Simulation summary

AP-stacked MgBr2-on-HfSe2 bilayer in the AbC CbA registry, sites labeled bottom to top, uppercase for anions and lowercase for cations, strained to the same lattice parameter
functional: optB86b-vdW
remark: not checked against measurements; sensitive to the choice of valence shells
energy measured from that of the AbC AcB stacking sequence: 63.19 meV per unit cell
interlayer spacing d (between the facing atomic planes): 3.746 Å